harmonic transition-state theory on optB88-vdW//rev-vdW-DF2 run on MoO2Br2* → MoO2Br* + Br* on Mo(110) precovered with 5.3 Br/nm², simulation cell of 1.12 nm² in the surface plane (remark: the same calculation in rev-vdW-DF2 missed its lab check on clean surfaces' barriers; the barrier may be too high, as the path starts above the reactants' lowest state; the layer rearranges into a higher form than its reference, and a lower one may exist; may be too fast, as any rise to the separated fragments isn't counted) finished: log10 of the reactive sticking coefficient at 300 °C, neglecting site blocking by the layer = 0.0
harmonic transition-state theory on rev-vdW-DF2 run on the reaction HCOOH* → HCOO* + H* on Ru(0001) precovered with 1.9 (EtCp) per nm², 1.59 nm² cell (remark: this method missed its lab check on clean surfaces' barriers; any barrier to entering the layer is left out) finished: log10 of the reactive sticking coefficient at 300 °C, neglecting site blocking by the layer = 0.0